With DFT-r2SCAN, we obtain for tetragonal Zn2Pd9Sc (No. 123) a volume of 15 A^3/atom. With r2SCAN+rVV10 shifted to the HSE06 gap, we obtain for rhombohedral TbFrTe2 (No. 166) a refractive index in the long-wavelength limit of 2.51, an ε_inf of 6.29, a real refractive index (589 nm) of 2.83, a birefringence in the long-wavelength limit of 0.080, a Δn at 589 nm of 0.143 and an optical absorption edge at 1 μm⁻¹ (direct transitions only) of 2.67 eV. With r2SCAN+U, we obtain for trigonal PuLaRbCl6 (No. 163) a magnetization of 0.21 T. With r2SCAN+rVV10, we obtain for rhombohedral YFrTe2 (No. 166) a K/G of 1.71, a longitudinal wave speed cL of 3.05 km s⁻¹, a speed of sound (transverse waves) of 1.75 km s⁻¹, an average acoustic velocity of 1.94 km s⁻¹, a Debye temperature of 169 K and a minimum lattice thermal conductivity of 0.31 W/(m·K). With DFT-r2SCAN, we obtain for tetragonal ZnCo5Sc2Si2 (No. 127) a heat of formation of -0.4 eV/atom. Calculations on Rh4PtGa5 (P4/mmm) with DFT-r2SCAN yield a modulus of rigidity of 45.5 GPa, a Young's modulus (Y) of 127 GPa, a Poisson ratio of 0.40, a density of 11.5 g/cm³, a bulk modulus of elasticity of 204 GPa and a universal elastic anisotropy index of 2.0. Calculations on tetragonal Al3Os2 (No. 139) with DFT-r2SCAN yield a modulus of rigidity of 131 GPa, a Young's modulus (Y) of 328 GPa, a Poisson ratio of 0.25, a density of 11.2 g/cm³, a bulk modulus of elasticity of 220 GPa and a universal elastic anisotropy index of 0.06. With r2SCAN shifted to the HSE06 gap, we obtain for Li3Bi2PuS6 (C2/m) a n(589 nm, E ⊥ ab) of 2.63, a refractive index at 589 nm for light polarized at 12° to a of 2.76 and an index of refraction at 12° to the b-axis for a wavelength of 589 nm of 2.76.